We ran r2SCAN with spin–orbit coupling on La3AsS6 (#36) and found that its intrinsic σ/τ at 900 K is 1.6e-05 ×10¹⁸ per Ω m s.